Calculated properties

Within r2SCAN, Ti3AlNaO8 in No. 8 is found to have an energy of formation of -3.19 eV/atom.

Within r2SCAN, Sn2Au8Si in No. 12 is found to have an energy of formation of -0.01 eV/atom.